First-principles data

rutile GeO$_2$ was studied in HSE06, where its calculated maximum bandgap in the neighbourhood of the Fermi energy equals 3.698 eV and its calculated E$_{gap}$ (HOMO-LUMO) equals 3.698 eV. As measured, it has a band gap of 4.68 eV (rutile).